UBiTe (P4/nmm), neutral Bi monovacancy (V_Bi), 24 atoms per supercell | GGA-PBEsol | mean outward shift of the defect site's first shell of neighbours -0.105 Å | largest shift of a host atom 0.265 Å
ordered ZnS0.75Se0.25 (R3m), Hg on the Zn site (Hg_Zn) (site 3 of 4), sublattice concentration 1/16 | HSEsol | computed widest gap near the Fermi level 2.412 eV | computed gap between filled and empty levels 2.412 eV
La6CN2O3 (C2/m), F on the O site (F_O) (site 1 of 2), x_F = 16.7% | GGA-PBEsol | density of states within about 0.4 eV of the Fermi level 0.292 states/eV per atom
InAl3AsSb3 (Cm), (010) surface, 6.5 Å film | r²SCAN | electron affinity 4.8 eV
Nb4VC2N3 (P3m1), Co substituting for V, 1 in 4 | r2SCAN+rVV10 | substitution energy 2.4 eV
zinc monoxide (R3m), neutral Zn monovacancy (V_Zn) (site 3 of 3), 24 atoms per supercell | r²SCAN | mean outward shift of the defect site's first shell of neighbours 0.149 Å | largest shift of a host atom 0.165 Å
BaIr2Sn2, (010)-cut slab, ~12 Å thick, indexed on the ordered crystal's axes, outermost Sn replaced by Pb | LDA | density of states within about 0.2 eV of the Fermi level 0.605 states/eV per atom
D019 WCo3 (P6_3/mmc), Na on the W site (Na_W), sublattice concentration 1/6 | GGA-PBEsol | lattice constant a 5.050 Å | lattice constant c 4.059 Å | mean distance from the doped site to its 12 nearest neighbours 2.567 Å | change in volume per atom 0.485 %